First-principles data

wurtzite AlN, Si_Al–Vac_N pair, charge -3, spin 1/2, about Cs symmetry, nucleus: Al with 4 N at 1.83 to 2.03 Å, 2.77 Å from the atom with the most spin by HSE06 (remark: the sign means little, as η is near 1) → ²⁷Al quadrupolar coupling constant 9.29 MHz, quadrupole asymmetry parameter 0.98
α-Al2O3 (R-3c), Cl on O's site next to La on Al's site, charge 0, spin 1/2, about C1 symmetry, nucleus: Al with 6 O at 1.80 to 2.03 Å, 4.9 Å from the atom with the most spin by PBEsol on HSE06 geometries (remark: this charge is never the stable one) → ²⁷Al quadrupolar coupling constant -5.38 MHz, local spin population from Voronoi analysis 0.009 electrons